With HSE06, we obtain for the (101) surface plane of Mg-Au-Bi compound Mg2Au3Bi in No. 123 (9.5 Å thick film) a work function of 3.90 eV.

With GAM, we obtain for the (100) surface plane of Na2PtS2 (sodium platinum sulfide) in No. 71 (10.6 Å thick film) (remark: doubtful) a work function of 3.95 eV.

Calculations on the neutral S vacancy (VS) (next to 1 Ta and 2 W) in a sheet of TaW2SnS8 (tantalum tungsten tin sulfide) (supercell size: 36 atoms) with HSE12s yield a work function of 6.21 eV.

Calculations on the (001) surface of Nb2VC2 in C2/m (16.5 Å film) with r2SCAN+D3(BJ)-ATM+SOC yield a work function of 3.21 eV.

With SOGGA, we obtain for the (001) surface of Nb3Ga2C in P4132 (7.0 Å film) a work function of 3.85 eV.

With HSEsol, we obtain for the (100) surface of Ti2Pt2In in P4/mbm (3.7 Å film) a work function of 4.24 eV.

With r2SCAN, we obtain for the (10-10) surface plane of Zr-Co-Pt-Al compound Zr3Co2PtAl3 in No. 189 (6.0 Å thick film) a work function of 3.56 eV.

Calculations on the (110) surface plane of Ti-Au-Al compound TiAu2Al in No. 225 (11.3 Å thick film) with r2SCAN yield a work function of 4.64 eV.